Calculated properties

## SrEuTi₂O₆ (Fm3̄m), under 12 GPa
DFT (PBEsol) results
computed band gap: 0.00 eV

## Nb₂VMn₈Al (P3m1)
DFT (PBE) results
net moment: 0.08 μB per atom

## β-molybdenum disilicide
DFT (r2SCAN) results
energy of formation: -0.44 eV per atom
experimental value: MoSi2 (I4/mmm): formation enthalpy = -31.48 kcal/mol (298 K)

## Hg₂ZnS₂Se (I4̄m2)
hybrid DFT (HSE06) results
computed smallest direct gap: 0.854 eV

## MnBi (manganese bismuth) (P6₃/mmc), under 3 GPa
DFT (PBEsol) results
net moment: 1.62 μB per atom
experimental value: MnBi (NiAs type, low-temperature phase, P63/mmc) at ambient pressure: saturation moment per atom = 1.92 μB

## Cd₂ZnCl₆ (P3̄m1), under uniaxial strain of +1.5% in the [112̄0] direction
DFT (PBE) results
remark: doubtful
hole mass (harmonic mean over directions): 1.723 m_e

## Mg₃Y₂As₄ (P4̄3m), (001) biaxial strain, ε = +0.75%
MACE-MPA-0 (machine-learned potential) results
volume: 29.7 Å³ per atom

## TaW₂MoN₄ (P3̄m1)
MACE-MPA-0 (machine-learned potential) results
volume: 10.2 Å³ per atom

## LiCdF₃ (Pm3̄m)
BLYP results
shear modulus (Hill average): 13.86 GPa
Young's modulus (Hill average): 38.13 GPa
elastic constant C11: 100.9 GPa
elastic constant C12: 26.28 GPa
elastic constant C44: 6.08 GPa

## Pd₄Se₃S₅ (R3), (101̄0) biaxial strain, ε = +1%
DFT (r2SCAN) results
remark: doubtful: the average over energy may be far from the value at the Fermi level itself, and can even change the other way
density of states within about 0.4 eV of the Fermi level: 0.556 states/eV per atom

## SnSi2 (Fm-3m)
DFT (PBEsol) results
remark: doubtful: it includes the strain energy of another functional's geometry
energy relative to the I-4m2 structure: 547.5 meV/atom

## Ta2Nb2AsP3 (C2), +2% uniaxial strain along [100]
DFT (PBE) results
remark: doubtful
density of states within about 0.2 eV of the Fermi level: 0.105 states/eV per atom

## WTiO₄ (Cmmm), (100) biaxial strain, ε = -4.5%
SevenNet-0 (machine-learned potential) results
remark: doubtful: it relaxed to a cell whose proportions differ from the given one's by over 8%
volume: 10.9 Å³ per atom

## PbGeS₂ (Pmc2₁)
rev-vdW-DF2 results
energy of formation: -0.52 eV per atom

## TaMo₃Se₈ (Imm2)
PBE+D3(BJ) results
lattice constant a: 3.318 Å
lattice constant b: 25.21 Å
lattice constant c: 5.751 Å
density: 7.598 g/cm³
mean distance to the nearest neighbour: 2.540 Å
shortest distance from Ta to its first shell of neighbours: 2.565 Å

## SnSi₅Ge₆ (Pm), under uniaxial strain of -1.6% in the [100] direction
GFN1-xTB (tight binding) results
remark: doubtful
mean electron mass: 0.31 electron masses

## moissanite-6H (silicon carbide), (0001) biaxial strain, ε∥ = +4.5%, ε⊥ = 0
GFN1-xTB (tight binding) results
hole mass (harmonic mean over directions): 0.748 m_e
energy relative to the unstrained cell: 67.47 meV/atom
mean in-plane stress, positive in tension: 19.30 GPa
experimental value: unstrained SiC (6H, P63mc): hole mass = 1 m_e

## Ni2AlAs (Pmc21), +2% biaxial strain in the (100) plane
DFT (PBEsol) results
longest distance from Al to its first shell of neighbours: 2.517 Å
strain normal to the (100) plane: -2.323 %

## CdCuV₂O₇ (C2)
AM05 results
net moment: 0.09 μB per atom

## InGaAlP₃ (P3m1), using the InGaAlAs₃ cell parameters
DFT (PBEsol) results
elastic Debye temperature: 376.4 K

## MoW₃Te₈, 2D sheet
HSEsol results
ionization potential: 5.12 eV

## PbHgS₂ (P4̄m2)
PET-OMat-S (machine-learned potential) results
volume: 31.5 Å³ per atom

## Sn₂S₃Se (P3m1), (112̄0) biaxial strain, ε = +3%
PBE0@PBE results
computed band gap: 1.86 eV

## W2Mo2S3Se5 (Cm), +2% biaxial strain in the (100) plane
PBE+D3(BJ) results
mean electron mass: 0.59 electron masses

## Ba3Hf3Al2 (P-4m2), at 1.5 GPa
DFT (PBEsol) results
change in volume: -3.746 %

## ScCo₃B₂ (P6/mmm)
WC results
density of states within about 0.2 eV of the Fermi level: 0.552 states/eV per atom

## GeSe (germanium selenide), 2D sheet
DFT (PBE) results
mean distance to the nearest neighbour: 2.513 Å
height between the outermost atoms: 2.702 Å
lattice constant a: 4.046 Å
mean distance from the Ge site to its 5 nearest neighbours: 2.796 Å

## Ge₃Si (P4̄m2), (100) biaxial strain, ε = -1%
DFT (LDA) results
energy relative to the unstrained cell: 2.501 meV/atom
mean in-plane stress, positive in tension: -1.914 GPa

## Pt₃Ni₃Sb₂ (P4̄m2)
DFT (PBEsol) results
lattice constant a: 3.851 Å
lattice constant c: 7.851 Å
density: 14.33 g/cm³
mean distance to the nearest neighbour: 2.697 Å

## Na₂AlBC₂ (P6̄m2)
PET-MAD-S 1.6 (machine-learned potential) results
bulk modulus: 99 GPa

## Nb₄AsP₃ (Cc), Cc ordered phase, 38% dissimilar pairs
DFT (PBEsol) results
energy of formation: -1.01 eV per atom

## Sb₂TaOsO₈ (I4̄)
RPBE results
density of states within about 0.4 eV of the Fermi level: 0.235 states/eV per atom
spin polarisation near the Fermi level: -24.26 %
largest spin moment on one atom: 0.411 μB